Computed values

Compound  Space group  Case  Theory  Remark  Result
Ti3Ag  Pm-3m, no. 221  -  PBEsol  -  density of states at the Fermi level 2.206 states/eV per atom; Fermi velocity averaged over the Fermi surface 1.521 10⁵ m/s
LuS  P6_3/mmc, no. 194  (10-10) surface plane, 18.8 Å slab  BLYP  doubtful  density of states at the Fermi level 0.678 states/eV per atom
La3PTe2  I4/mmm, no. 139  (110) surface plane, 12.7 Å slab  PBE+D3  doubtful  density of states at the Fermi level 0.344 states/eV per atom
ordered Ta0.5Nb0.5N  P-6m2, no. 187  -  PBE  -  density of states at the Fermi level 0.191 states/eV per atom; Fermi velocity averaged over the Fermi surface 4.531 10⁵ m/s
In  Im-3m  (111) surface, 8.8 Å film  PBEsol  doubtful  density of states at the Fermi level 0.305 states/eV per atom
YAl2Si2  P-3m1  (11-20) surface, 4.2 Å film  PBEsol  doubtful  density of states at the Fermi level 0.417 states/eV per atom
Co  Fm-3m, no. 225  (111) surface plane, 14.2 Å slab  PBE  -  density of states at the Fermi level 1.206 states/eV per atom; spin polarization near E_F -74.91 %; largest local spin magnetic moment μ_spin 1.843 μB
Ca2InN  Cmcm, no. 63  (001) surface plane, 12.5 Å slab  vdW-DF-cx  doubtful  density of states at the Fermi level 0.390 states/eV per atom
YCl  R-3m, no. 166  sheet, 1-layer-thick film  PBE+D3(BJ)  -  density of states at the Fermi level 2.038 states/eV per atom
HfSeTe  P3m1, no. 156  sheet, 3L  SCAN  -  density of states at the Fermi level 0.155 states/eV per atom
BaSi  Cmcm  (001) surface, 16.4 Å film  rSCAN  -  density of states at the Fermi level 0.234 states/eV per atom
TaMo  Cmmm, no. 65  (100) surface plane, 11.3 Å slab  RPBE  -  density of states at the Fermi level 1.127 states/eV per atom